Calculations on the band of the Si-O stretch of OH bonded to Si (mixed with the motion of the slab's own bonds; the lower in wavenumber of 2 such; one mode per cell) at the reacting site before the step O-HfCl3* + H2O2 → O-HfCl2(OOH)* + HCl (earlier: HfCl4 binds at O-H and loses Cl as HCl) on α-cristobalite SiO2(101) with 4.9 single silanols per nm² (1.6 nm² cell) with rev-vdW-DF2 (remark: not checked against measurements) yield an IR intensity per cell from the dynamic dipole normal to the surface of 21 km/mol.